First-principles data

| formula | system | theory | remark | result |
|---|---|---|---|---|
| wurtzite AlN | gallium substituting for aluminum paired with titanium substituting for aluminum, charge 0, spin 1/2, about C1 symmetry, nucleus: Al with 4 N at 1.88 to 1.90 Å, 3.0 Å from the atom with the most spin | HSE06 | the sign means little, as η is near 1 | ²⁷Al quadrupolar coupling constant -2.06 MHz; EFG asymmetry parameter η 0.98 |
| sapphire (Al2O3) | carbon substituting for aluminum paired with lanthanum substituting for aluminum, charge 0, spin 1/2, about C1 symmetry, nucleus: Al with 6 O at 1.83 to 1.98 Å, 2.67 Å from the atom with the most spin | PBEsol on HSE06 geometries | - | ²⁷Al quadrupolar coupling constant 1.26 MHz; Voronoi spin population of the atom 0.010 electrons |